Task: estimate the DFT-r2SCAN result for LiAc2IrO6 (space group P21/c).
Answer: EFG tensor eigenvalue V_zz for Li 0.03 ×10²¹ V/m², EFG tensor eigenvalue V_zz for Ac -14.8 ×10²¹ V/m² and EFG asymmetry (Ac) 0.38

Q: What does r2SCAN+rVV10 give for K2Tl2SnBr6 (space group C2/m)?
A: The EFG tensor eigenvalue V_zz for Sn is 0.62 ×10²¹ V/m² and the EFG asymmetry (Sn) is 0.39.